Computed values

Crystal  Case  Method  Remark  Result
underdense amorphous InGaZnO4 of density 4.75 g/cm³  O atom (bonded to 1 In, 1 Ga and 1 Zn; 3.65 Å from the defect) at interstitial H (charge -1; as a hydroxyl; nearest metals Zn at 2.5 Å, Zn at 2.5 Å, Zn at 3.2 Å, Ga at 3.6 Å and In at 3.6 Å)  HSE06 on r2SCAN geometries  such values missed their lab check; a learned potential made the glass; metals trap two of the electrons, and in HSE06 such forms are almost never as stable as charge +1  ¹⁷O QCC (C_Q) 4.38 MHz
amorphous In-Zn-O with In:Zn = 1:5  O atom (bonded to 1 In and 3 Zn at 1.88 to 2.19 Å), defect-free, melt-quenched sample 1  r2SCAN  such values missed their lab check; a learned potential made the glass  ¹⁷O QCC (C_Q) -3.07 MHz; asymmetry ηQ of the quadrupole coupling tensor 0.50
Ga2O3 in the amorphous phase  O atom (bonded to 4 Ga at 1.94 to 2.04 Å), defect-free, melt-quenched sample 4  LAK on r2SCAN geometries  such values missed their lab check; a learned potential made the glass  ¹⁷O QCC (C_Q) 2.28 MHz
amorphous In-Zn-O with In:Zn = 1:1  O atom (bonded to 2 In and 2 Zn; 3.95 Å from the defect) at an O vacancy holding two H (charge +2; as one H on metal and a hydroxyl; the missing O was bonded to 2 In and 1 Zn; nearest metals Zn at 1.9 Å, In at 2.0 Å, In at 2.3 Å, In at 3.2 Å and In at 3.4 Å)  HSE06 on r2SCAN geometries  such values missed their lab check; a learned potential made the glass  ¹⁷O QCC (C_Q) 2.79 MHz
amorphous multicomponent oxide with In, Ga and Zn cations in a mole ratio of 4:2:3  O atom (bonded to 1 In, 1 Ga and 1 Zn; 1.50 Å from the defect) at an O vacancy holding two H (charge +2; as one H on metal and a hydroxyl; the missing O was bonded to 2 In and 2 Ga; nearest metals Ga at 1.8 Å, Ga at 2.2 Å, In at 2.4 Å, In at 2.5 Å and Zn at 3.5 Å)  LAK on r2SCAN geometries  such values missed their lab check; a learned potential made the glass  ¹⁷O QCC (C_Q) 3.66 MHz
amorphous In-Ga-Zn oxide (In:Ga:Zn = 3:1:1)  O atom (bonded to 3 In and 1 Zn at 2.04 to 2.28 Å), defect-free, quenched sample 4  r2SCAN  such values missed their lab check; a learned potential made the glass  ¹⁷O QCC (C_Q) 2.62 MHz; asymmetry ηQ of the quadrupole coupling tensor 0.65
amorphous multicomponent oxide with In, Ga and Zn cations in a mole ratio of 5:1:6  O atom (bonded to 1 In and 3 Zn at 1.92 to 2.18 Å), defect-free, melt-quenched sample 2  r2SCAN with semicore states  such values missed their lab check; a learned potential made the glass  ¹⁷O QCC (C_Q) -2.27 MHz
amorphous In-Ga-Zn oxide (In:Ga:Zn = 3:2:1)  O atom (bonded to 3 In and 1 Ga at 1.92 to 2.44 Å), defect-free, quenched sample 1  HSE06 on r2SCAN geometries  such values missed their lab check; a learned potential made the glass  ¹⁷O QCC (C_Q) 3.43 MHz
amorphous multicomponent oxide with In, Ga and Zn cations in a mole ratio of 2:2:1  O atom (bonded to 2 In, 1 Ga and 1 Zn at 1.86 to 2.23 Å), defect-free, melt-quenched sample 1  HSE06 on r2SCAN geometries  such values missed their lab check; a learned potential made the glass  ¹⁷O QCC (C_Q) 0.95 MHz
amorphous In-Zn oxide (In:Zn = 2:1)  O atom (bonded to 4 In at 2.11 to 2.29 Å), defect-free, quenched sample 2  LAK on r2SCAN geometries  such values missed their lab check; a learned potential made the glass  ¹⁷O QCC (C_Q) -1.65 MHz
amorphous multicomponent oxide with In, Ga and Zn cations in a mole ratio of 1:3:6  O atom (bonded to 4 Zn at 1.91 to 2.08 Å), defect-free, melt-quenched sample 1  HSE06 on r2SCAN geometries  such values missed their lab check; a learned potential made the glass  ¹⁷O QCC (C_Q) 3.26 MHz
amorphous multicomponent oxide with In, Ga and Zn cations in a mole ratio of 5:1:3  O atom (bonded to 2 In, 1 Ga and 1 Zn; 2.82 Å from the defect) at an O vacancy holding two H (charge +2; as one H on metal and a hydroxyl; the missing O was bonded to 2 In and 1 Zn; nearest metals In at 2.0 Å, In at 2.1 Å, Zn at 2.3 Å, In at 3.2 Å and Zn at 3.3 Å)  r2SCAN  such values missed their lab check; a learned potential made the glass  ¹⁷O QCC (C_Q) 2.89 MHz; asymmetry ηQ of the quadrupole coupling tensor 0.18
amorphous Ga-Zn-O with Ga:Zn = 1:2  O atom (neighbours Ga at 1.81 Å (which has 4 O), Zn at 1.91 Å (4 O), Zn at 1.94 Å (4 O); 3.72 Å from the defect) at an O vacancy holding one H (charge +1; as H on metal; the missing O was bonded to 2 Ga and 1 Zn; nearest metals Ga at 1.7 Å, Zn at 2.9 Å, Ga at 3.0 Å, Zn at 3.4 Å and Zn at 3.4 Å)  r2SCAN  such values missed their lab check; a learned potential made the glass  ¹⁷O QCC (C_Q) 5.98 MHz; asymmetry ηQ of the quadrupole coupling tensor 0.23
amorphous multicomponent oxide with In, Ga and Zn cations in a mole ratio of 1:1:2  O atom (bonded to 2 In and 1 Zn at 1.95 to 2.18 Å), defect-free, melt-quenched sample 5  HSE06 on r2SCAN geometries  such values missed their lab check; a learned potential made the glass  ¹⁷O QCC (C_Q) 5.11 MHz
amorphous multicomponent oxide with In, Ga and Zn cations in a mole ratio of 2:1:1  O atom (bonded to 1 In, 1 Ga and 1 Zn at 1.80 to 2.17 Å), defect-free, melt-quenched sample 3  r2SCAN  such values missed their lab check; a learned potential made the glass  ¹⁷O QCC (C_Q) 3.85 MHz; asymmetry ηQ of the quadrupole coupling tensor 0.33
amorphous In-Ga-O with In:Ga = 1:2  O atom (neighbours Ga at 1.89 Å (which has 5 O), Ga at 1.93 Å (5 O), In at 2.05 Å (4 O); 3.0 Å from the defect) at an O vacancy holding two H (charge 0; as two H on metals; the missing O was bonded to 1 In and 2 Ga; nearest metals Ga at 1.9 Å, In at 2.4 Å, In at 3.1 Å, Ga at 3.3 Å and Ga at 3.4 Å)  LAK on r2SCAN geometries  such values missed their lab check; a learned potential made the glass; includes a lasting rearrangement of the glass  ¹⁷O QCC (C_Q) 2.94 MHz; asymmetry ηQ of the quadrupole coupling tensor 0.42